Computed values

At the r2SCAN meta-GGA level, the substitutional-interstitial Ag-O pair (Ag on the Mo site) in Mo (Im-3m) (108 atoms in the defect-free supercell) (remark: not checked against measurements; the interaction reaches far, so further shells and periodic images may matter; only an order of magnitude, with no vibrational entropy) shows a log10 of the equilibrium pairing constant (the pairs' concentration over the product of the lone atoms', all per host atom, in dilute solution at 100 °C) of 9.0 and a log10 of the equilibrium pairing constant (the pairs' concentration over the product of the lone atoms', all per host atom, in dilute solution at 400 °C) of 5.3.
According to r2SCAN meta-GGA, the Cu-O pair (Cu on Ru's site and interstitial O) in RuAl (Pm-3m) (CsCl type structure, 108-site supercell) (remark: not checked against measurements; the interaction reaches far, so further shells and periodic images may matter; only an order of magnitude, with no vibrational entropy) has a log10 of the equilibrium pairing constant (the pairs' concentration over the product of the lone atoms', all per host atom, in dilute solution at 100 °C) of 1.8 and a log10 of the equilibrium pairing constant (the pairs' concentration over the product of the lone atoms', all per host atom, in dilute solution at 400 °C) of 1.4.
At the r2SCAN meta-GGA level, the substitutional-interstitial W-H pair (W on the Ru site) in Ru (P6_3/mmc) (96 atoms in the defect-free supercell) (remark: not checked against measurements; only an order of magnitude, with no vibrational entropy) shows a log10 of the equilibrium pairing constant (the pairs' concentration over the product of the lone atoms', all per host atom, in dilute solution at 100 °C) of 1.5 and a log10 of the equilibrium pairing constant (the pairs' concentration over the product of the lone atoms', all per host atom, in dilute solution at 400 °C) of 1.4.
According to RPBE on rescaled r²SCAN geometries, the Ga_Si–O_Ni pair with O off-center in NiSi (Pnma) (MnP-type, supercell with 96 lattice sites) (remark: not checked against measurements; may include binding to the vacancy beside O; only an order of magnitude, with no vibrational entropy) has a log10 of the equilibrium pairing constant (the pairs' concentration over the product of the lone atoms', all per host atom, in dilute solution at 100 °C) of 3.3 and a log10 of the equilibrium pairing constant (the pairs' concentration over the product of the lone atoms', all per host atom, in dilute solution at 400 °C) of 2.2.